Crystal & Method & Remark & ΔH$_{rxn}$(298 K) [eV] \\
\hline
the reaction Ru(EtCp)2(g) + 4 HCHO(g) → Ru(s) + 7 C2H2(g) + 4 CO(g) + 6 H2(g) & ωB97M(2) with measured sublimation enthalpies & the same calculation in ωB97M-V missed its lab check & 16.43 \\